DFT results

Task: estimate the r²SCAN+SOC result for Pt2AgSn4 (R-3m).
Answer: DOS near EF (about ±0.4 eV) 0.341 states/eV per atom